Crystal; System; Functional; Remark; Result
the reaction HCOOH* → HCO* + OH* on Ru(10-15) precovered with 1.8 (EtCp) per nm²; 1.69 nm² cell; harmonic transition-state theory on optB88-vdW//rev-vdW-DF2; "the same calculation in rev-vdW-DF2 missed its lab check on clean surfaces' barriers; an adsorbed state may be short-lived"; "base-10 logarithm of the forward reaction rate constant in s⁻¹ at 200 °C 8.7; base-10 logarithm of the forward reaction rate constant in s⁻¹ at 300 °C 9.5; base-10 logarithm of the forward reaction rate constant in s⁻¹ at 400 °C 10.0"
SiH2I2* → SiH2I* + I* on Co/Si-terminated CoSi(100) with 3.2 Me-amd per nm²; 1.56 nm² cell, Me-amd: N,N'-dimethylacetamidinate; harmonic transition-state theory on rev-vdW-DF2; "this method missed its lab check on clean surfaces' barriers; it may split as it lands; the layer has a lower arrangement that the search missed; the saddle has no imaginary mode on a rigid slab; the saddle is mainly another motion than the bond's breaking"; "base-10 logarithm of the forward reaction rate constant in s⁻¹ at 200 °C 8.1; base-10 logarithm of the forward reaction rate constant in s⁻¹ at 300 °C 8.7; base-10 logarithm of the forward reaction rate constant in s⁻¹ at 400 °C 9.2"
the reaction Ni(CH2CHCH2)(Cp)* → Ni(CH2CHCH)(Cp)* + H* on Al/Ni-terminated NiAl(110) precovered with 2.1 CH3CH(CH2)CH3 per nm²; 0.94 nm² cell; harmonic transition-state theory on optB88-vdW//rev-vdW-DF2; "the same calculation in rev-vdW-DF2 missed its lab check on clean surfaces' barriers; may be too fast, as any rise to the separated fragments isn't counted"; "base-10 logarithm of the forward reaction rate constant in s⁻¹ at 200 °C 2.2; base-10 logarithm of the forward reaction rate constant in s⁻¹ at 300 °C 4.0; base-10 logarithm of the forward reaction rate constant in s⁻¹ at 400 °C 5.2; log10 γ (reaction probability per gas-phase collision with the surface, no blocking by the layer, 300 °C) -5.7"
dissociation of adsorbed CH3CH2CH2CH into adsorbed CH3CH2CH2C and H on the Al/Ru-terminated RuAl(110) surface; -; harmonic transition-state theory on optB88-vdW//rev-vdW-DF2; "the same calculation in rev-vdW-DF2 missed its lab check on barriers; no saddle was found on the path"; "base-10 logarithm of the forward reaction rate constant in s⁻¹ at 200 °C 11.9; base-10 logarithm of the forward reaction rate constant in s⁻¹ at 300 °C 12.2; base-10 logarithm of the forward reaction rate constant in s⁻¹ at 400 °C 12.5; common logarithm of the rate constant of the back reaction in s⁻¹ per site, at 300 °C and unit coverages 4.4"
reaction Al(Me-amd)(CH3)2* → Al(CH3)2* + Me-amd* on Al/Cu-terminated η2-CuAl(001) (axes b < c < a); Me-amd: N,N'-dimethylacetamidinate; harmonic transition-state theory on r2SCAN+rVV10//rev-vdW-DF2; "the same calculation in rev-vdW-DF2 missed its lab check on barriers; no saddle was found on the path"; "base-10 logarithm of the forward reaction rate constant in s⁻¹ at 200 °C 11.9; base-10 logarithm of the forward reaction rate constant in s⁻¹ at 300 °C 12.4; base-10 logarithm of the forward reaction rate constant in s⁻¹ at 400 °C 12.8; common logarithm of the rate constant of the back reaction in s⁻¹ per site, at 300 °C and unit coverages 9.8; log10 of the reactive sticking probability at 300 °C 0.0"
reaction Al(N(CH3)2)I* → AlI* + N(CH3)2* on Al/Cu-terminated θ-CuAl2(101); -; harmonic transition-state theory on r2SCAN+rVV10//rev-vdW-DF2; the same calculation in rev-vdW-DF2 missed its lab check on barriers; "base-10 logarithm of the forward reaction rate constant in s⁻¹ at 200 °C 4.6; base-10 logarithm of the forward reaction rate constant in s⁻¹ at 300 °C 6.2; base-10 logarithm of the forward reaction rate constant in s⁻¹ at 400 °C 7.2; common logarithm of the rate constant of the back reaction in s⁻¹ per site, at 300 °C and unit coverages 6.6"
reaction Rh(EtCp)(CO)2* + O* → Rh(cyclo[C(CHCH3)CHCHCHCH])(CO)2* + OH* on Rh(111) precovered with 7.6 O per nm²; simulation cell of 1.57 nm² in the surface plane; harmonic transition-state theory on r2SCAN+rVV10//rev-vdW-DF2; "the same calculation in rev-vdW-DF2 missed its lab check on clean surfaces' barriers; the layer rearranges into a higher form than its reference, and a lower one may exist; the layer has a lower arrangement that the search missed; the search may have missed a lower arrangement of the layer; the slab's lower magnetic state isn't used; may be too fast, as any rise to the separated fragments isn't counted"; "base-10 logarithm of the per-site forward rate constant in s⁻¹ at 200 °C and unit coverages 6.0; base-10 logarithm of the per-site forward rate constant in s⁻¹ at 300 °C and unit coverages 7.1; base-10 logarithm of the per-site forward rate constant in s⁻¹ at 400 °C and unit coverages 7.9"
splitting of CHCHCCHCO* into co-products CHCHCCH* and CO* on the (100) face of iridium; -; harmonic transition-state theory on optB88-vdW//rev-vdW-DF2; the same calculation in rev-vdW-DF2 missed its lab check on barriers; "base-10 logarithm of the forward reaction rate constant in s⁻¹ at 200 °C 9.5; base-10 logarithm of the forward reaction rate constant in s⁻¹ at 300 °C 10.1; base-10 logarithm of the forward reaction rate constant in s⁻¹ at 400 °C 10.6; common logarithm of the rate constant of the back reaction in s⁻¹ per site, at 300 °C and unit coverages 0.3"
reaction Zr(MeCp)2(CH3)* → Zr(MeCp)(CH3)* + (MeCp)* on Al-terminated D023-ZrAl3(110); -; harmonic transition-state theory on RPBE//rev-vdW-DF2; "the barrier may be far too high, as the path may not begin at the reactant's lowest pose; an earlier saddle may be higher"; "base-10 logarithm of the forward reaction rate constant in s⁻¹ at 200 °C 2.9; base-10 logarithm of the forward reaction rate constant in s⁻¹ at 300 °C 4.8; base-10 logarithm of the forward reaction rate constant in s⁻¹ at 400 °C 6.2; common logarithm of the rate constant of the back reaction in s⁻¹ per site, at 300 °C and unit coverages -0.5"
decomposition of adsorbed CH3N(CH)CHCH to adsorbed CH3NCH and adsorbed C2H2 on Co/Si-terminated CoSi2(110); -; harmonic transition-state theory on optB88-vdW//rev-vdW-DF2; the same calculation in rev-vdW-DF2 missed its lab check on barriers; "base-10 logarithm of the forward reaction rate constant in s⁻¹ at 200 °C 3.7; base-10 logarithm of the forward reaction rate constant in s⁻¹ at 300 °C 5.2; base-10 logarithm of the forward reaction rate constant in s⁻¹ at 400 °C 6.3; common logarithm of the rate constant of the back reaction in s⁻¹ per site, at 300 °C and unit coverages 0.2"
the reaction MoOCl4* → MoOCl3* + Cl* on Mo(321) precovered with 7.2 CH3 per nm²; 1.11 nm² cell; harmonic transition-state theory on RPBE//rev-vdW-DF2; "the layer rearranges into a higher form than its reference, and a lower one may exist; the saddle has no imaginary mode on a rigid slab; the search may have missed a lower arrangement of the layer; may be too fast, as any rise to the separated fragments isn't counted; the reactant is unbound in this method, so this means little"; "base-10 logarithm of the forward reaction rate constant in s⁻¹ at 200 °C 9.6; base-10 logarithm of the forward reaction rate constant in s⁻¹ at 300 °C 10.2; base-10 logarithm of the forward reaction rate constant in s⁻¹ at 400 °C 10.6"
the reaction H2* + Cl* → HCl* + H* on Si-terminated tetragonal MoSi2(112) precovered with 8.1 Cl per nm²; 1.24 nm² cell; harmonic transition-state theory on r2SCAN+rVV10//rev-vdW-DF2; "the same calculation in rev-vdW-DF2 missed its lab check on clean surfaces' barriers; the surface itself rearranges; the layer rearranges into a lower form than its reference; the layer has a lower arrangement that the search missed; may include a further rebuilding of the surface"; "base-10 logarithm of the per-site forward rate constant in s⁻¹ at 200 °C and unit coverages -2.8; base-10 logarithm of the per-site forward rate constant in s⁻¹ at 300 °C and unit coverages -0.6; base-10 logarithm of the per-site forward rate constant in s⁻¹ at 400 °C and unit coverages 0.9; common logarithm of the rate constant of the back reaction in s⁻¹ per site, at 300 °C and unit coverages -0.4"